Calculated properties

Calculations on AlGa₁₂Y₄ [Im3̄m] with r2SCAN meta-GGA yield a real part ε_1 of the complex permittivity for 633 nm light of -17 and an imaginary dielectric function ε_2(633 nm) of 32. Calculations on Ca₄SiN₄ [P1̄] with HSE06 hybrid DFT yield a calculated E_g of 2.69 eV. With r2SCAN meta-GGA, we obtain for Ti3Ru4Zn [P4/mmm] an interband ε_2 averaged over 800–2500 nm of 15. With r2SCAN meta-GGA, we obtain for In₈PdSr₂ [P4/mmm] an EFG tensor eigenvalue V_zz for Sr of 0.55 ×10²¹ V/m², a Sr-site field-gradient asymmetry parameter of 0.00, an unsigned quadrupole coupling constant (QCC) of Sr of 4.07 MHz, a highest nuclear quadrupole resonance frequency of strontium of 0.678 MHz, an EFG tensor eigenvalue V_zz for Pd of -1.21 ×10²¹ V/m² and a Pd-site field-gradient asymmetry parameter of 0.00. With r2SCAN meta-GGA, we obtain for Pd₄ScLa₂Si₃ [P4̄m2] a per-atom electron population of the occupied Pd(4d) states of 9.2, a barycentre of the filled part of the Pd 4d band referenced to the Fermi energy of -3.86 eV, a per-atom electron population of the occupied Si(3p) states of 3.0 and a barycentre of the filled part of the Si 3p band referenced to the Fermi energy of -2.98 eV. Calculations on ScRbCs₂F₆ [I4/m] with r2SCAN meta-GGA yield a splitting of the top two valence bands of 0.00 eV. Calculations on SnRaNa₂ [Pmmn] with HSE06 hybrid DFT yield a calculated E_gap with SO coupling of 0.00 eV. With r2SCAN meta-GGA, we obtain for NiPt2 [Immm] a plasma frequency ω_p of 6.40 eV, a square root of the mean-square Fermi velocity of 4.62 ×10⁵ m/s, a ρλ of 6.69 ×10⁻¹⁶ Ω m², a ħω_p,min of 5.93 eV, a largest principal plasma frequency of 7.15 eV and a figure of merit ρλ along the optimal transport axis of 5.55 ×10⁻¹⁶ Ω m². With r2SCAN+rVV10, we obtain for Na₄Cd₃(CO₃)₄(OH)₂ [P2₁/c] an electron effective mass of 0.67 m₀. With r2SCAN meta-GGA, we obtain for CsYSe₂O₈ [P3̄] an electron DOS effective mass of 0.64 m₀, a N_C (300 K) of 1.3e+19 per cm³, a gap to the next-higher conduction band of 1.05 eV, a hole eff. mass of 10 m₀, a hole density-of-states effective mass of 17 m₀ and an effective density of states for holes at T = 300 K of 1.7e+21 per cm³. With r2SCAN meta-GGA, we obtain for TlH2PO3 [Pna21] a K_0 of 13 GPa. Calculations on FeMn₃Ta₂ [R3̄m] with r2SCAN meta-GGA yield an EFG tensor eigenvalue V_zz for Ta of -3.85 ×10²¹ V/m², a Ta-site field-gradient asymmetry parameter of 0.80, an unsigned quadrupole coupling constant (QCC) of Ta of 295 MHz, a highest nuclear quadrupole resonance frequency of tantalum of 59.0 MHz, an EFG tensor eigenvalue V_zz for Mn of -1.66 ×10²¹ V/m² and a Mn-site field-gradient asymmetry parameter of 0.08.